Calculated properties

When triclinic Cu(BF₄)F (P-1, #2) is calculated with r2SCAN+U+rVV10, the modulus of rigidity is 10 GPa and the modulus of elasticity is 27 GPa.
We ran r2SCAN+rVV10 on trigonal SnSeS (P-3m1, #164) and found that its modulus of rigidity is 21 GPa and its modulus of elasticity is 53 GPa.
We ran HSE on monoclinic Cu₁₀Mg₅Hf₃Ti₂O₂₀ (C2/m, #12) and found that its calculated direct gap Eg^dir is 3.10 eV and its mass density is 5.82 g cm⁻³.
When the (10-1) surface of K2Li4Lu4O9 (C2/m) is calculated with r²SCAN, the surface energy is 1.0 J/m².
When cubic (SF₃)(BF₄) (trifluorosulfonium tetrafluoroborate) (P23, #195) is calculated with r2SCAN+rVV10, the ΔHf is -2.4 eV/atom. Measurements on (SF3)(BF4) (phase not stated) find a formation enthalpy of -2025 kJ/mol, or -2.332 eV/atom (298 K).
We ran phonons alone in r2SCAN, at 300 K on rhombohedral Ca₂Zr₂N₃ (R-3m, #166) (spin-orbit: if heavy) and found that its intrinsic (phonon-limited) resistivity ρe-ph at T = 300 K (r²SCAN plus SOC correction, if any) is 15.98 μΩ-cm and its electronic mean free path ℓ at T = 300 K from r²SCAN, with any spin–orbit coupling correction included is 15.7 nm.
We ran G0W0@r2SCAN on MnP-type platinum monogermanide (Pnma, #62) (start: r²SCAN) and found that its G0W0 electron lifetime at 2 eV is 9.3 fs, its mean free path for inelastic scattering of 2 eV electrons at the G0W0 level is 7.1 nm, its quasihole lifetime at 2 eV from one-shot GW is 13.0 fs, its hole λ_inel (2 eV, G₀W₀) is 5.6 nm and its mean free path for inelastic scattering of 5 eV electrons at the G0W0 level is 2.3 nm.
When TlRhSe2 (R-3m) is calculated with r²SCAN, the net magnetic moment μ is 0.0 μB/atom.
We ran HSE on trigonal Be₂HgP₂ (P-3m1, #164) and found that its calculated band gap is 0.0 eV.
When hexagonal RaNiO₃ (P6₃/mmc, #194) (temperature: 300) is calculated with Boltzmann equation in r2SCAN, the isotropic average of the lattice thermal conductivity tensor at 300 K (Boltzmann transport, r2SCAN meta-GGA) is 21.39 W m⁻¹ K⁻¹, the r2SCAN phonon thermal conductivity κph in the direction of poorest heat conduction at 300 K is 3.49 W m⁻¹ K⁻¹, the κL,max/κL,min (r2SCAN, 300 K) is 16.4, the r2SCAN average phonon linewidth-to-frequency ratio at 300 K is 1.2 % and the relative coherence contribution to the lattice thermal conductivity at 300 K (BTE, r2SCAN) is 0.83 %.
When In4Se5 (I4/m) is calculated with r²SCAN, the modulus of rigidity is 28 GPa and the modulus of elasticity is 71 GPa.
When Sn2GeOsS4 (P1) is calculated with r²SCAN, the cell volume per atom is 21 Å³/atom.